α-NiS (P63/mmc), start: r²SCAN by spin-polarised G0W0 from r²SCAN (with r²SCAN+U's spin-orbit coupling added) → spin–orbit-corrected G₀W₀(r²SCAN) bandgap 1.20 eV, CBM exchange splitting Δex (G₀W₀/r²SCAN + SOC) 0.00 eV, E(lowest empty d) − E_CBM (G₀W₀/r²SCAN + SOC) 0.00 eV
T′-La2CuO4 (I4/mmm), start: r²SCAN by spin-polarised G0W0 from r²SCAN (with r²SCAN+U's spin-orbit coupling added) → spin–orbit-corrected G₀W₀(r²SCAN) bandgap 1.64 eV, CBM exchange splitting Δex (G₀W₀/r²SCAN + SOC) 0.00 eV, E(lowest empty d) − E_CBM (G₀W₀/r²SCAN + SOC) 0.00 eV
triclinic Ba3NbO6 (P1), start: r²SCAN by spin-polarised G0W0 from r²SCAN (with r²SCAN+U's spin-orbit coupling added) → spin–orbit-corrected G₀W₀(r²SCAN) bandgap 2.57 eV, CBM exchange splitting Δex (G₀W₀/r²SCAN + SOC) 2.72 eV, E(lowest empty d) − E_CBM (G₀W₀/r²SCAN + SOC) 2.71 eV
rhombohedral MgMnO3 (R-3), start: r²SCAN by spin-polarised G0W0 from r²SCAN (with PBEsol+U's spin-orbit coupling added) → spin–orbit-corrected G₀W₀(r²SCAN) bandgap 3.73 eV, CBM exchange splitting Δex (G₀W₀/r²SCAN + SOC) 0.07 eV, E(lowest empty d) − E_CBM (G₀W₀/r²SCAN + SOC) 0.00 eV
triclinic Mn3NbO8 (P1), start: r²SCAN by spin-polarised G0W0 from r²SCAN (with PBEsol+U's spin-orbit coupling added) → spin–orbit-corrected G₀W₀(r²SCAN) bandgap 1.20 eV, CBM exchange splitting Δex (G₀W₀/r²SCAN + SOC) 0.23 eV, E(lowest empty d) − E_CBM (G₀W₀/r²SCAN + SOC) 0.00 eV
tetragonal MoBO4 (I4_1/amd), start: r²SCAN by spin-polarised G0W0 from r²SCAN (with r²SCAN+U's spin-orbit coupling added) → spin–orbit-corrected G₀W₀(r²SCAN) bandgap 1.45 eV, CBM exchange splitting Δex (G₀W₀/r²SCAN + SOC) 0.00 eV, E(lowest empty d) − E_CBM (G₀W₀/r²SCAN + SOC) 0.00 eV